DFT results

1. HgGeSe [Pmn21]: DFT-PBEsol lattice constant a 3.800 angstrom, lattice constant b 7.078 angstrom, c 5.553 angstrom, crystal density 7.830 g/cm^3, mean NN distance 2.723 angstrom
2. In5CuAg4 [No. 156]: DFT-r2SCAN lattice constant a 3.202 angstrom, c 22.85 angstrom, crystal density 8.751 g/cm^3, mean NN distance 2.877 angstrom
3. Au2PtLa [No. 15], at 4.5 GPa: r2SCAN+rVV10 near-Fermi-level density of states (DOS, window half-width ≈ 0.2 eV) 0.375 states/eV per atom
4. RhCrAs [No. 189], 120° magnetic order: DFT-PBEsol mean NN distance 2.488 angstrom
5. Sn2Nb2O7 [C2/m]: optB88-vdW m_h* (harmonic average over directions) 0.762 m0
6. HfTaSe4 [P-3m1], +1.5% biaxial strain in the (0001) plane, other dimensions held: DFT (LDA) near-Fermi-level density of states (DOS, window half-width ≈ 0.2 eV) 0.437 states/eV per atom
7. C8H6Cl2N2 [No. 29]: r2SCAN+D3(BJ) m_h* (harmonic average over directions) 1.676 m0
8. PbTa8 [No. 139]: DFT-HSE06 cell volume per atom 18.7 Å³ per atom